Simulation summary

According to LAK, intermetallic TaRuBi (F4̄3m) has a calculated VBM–CBM gap of 0.72 eV.

According to HSEsol+SOC, intermetallic Pt₇In (Fm3̄m) has a calculated VBM–CBM gap of 0.00 eV.

According to M08-HX, Ga2AlP3 (I-4m2) (at 1.5 GPa) has a calculated VBM–CBM gap of 4.00 eV.

According to AM05, the calcium selenide CaSe₂ (C2/c) (keeping the SrSe₂ lattice) has a calculated VBM–CBM gap of 0.30 eV.

According to TM, the lanthanum indium copper oxide LaInCu₂O₄ (P2/m) has a calculated VBM–CBM gap of 1.36 eV.

According to r²SCAN+D4, Al₄In₃P₄As₃ (R3m) (under 2 GPa) has a calculated VBM–CBM gap of 1.14 eV.

According to HISS, Ti2PtAu (P4/mmm) has a calculated VBM–CBM gap of 0.00 eV.

According to HSE12s, Si₃Ge₂Sn (I4̄m2) (under 3 GPa) has a calculated VBM–CBM gap of 0.61 eV.